{"compound": "perovskite SrTiO3:Ba (4 Ba_Sr per 8 f.u.)", "system": "one quasi-random cell, (111) film at -2% biaxial strain, space group Cc", "method": "DD-PBE0 on r²SCAN+rVV10 geometries", "remark": "not checked against measurements; for one orientation of the dopants", "calculated band gap [eV]": 3.37}